Calculated properties

Formula & Symmetry & Method & Result \\
\hline
MoTaW$_{2}$ & Fm-3m & mBEEF & volume per atom 15.8 A^3/atom \\
BaCuGaPd & R3m & rev-vdW-DF2 & calculated VBM–CBM gap 0.00 eV \\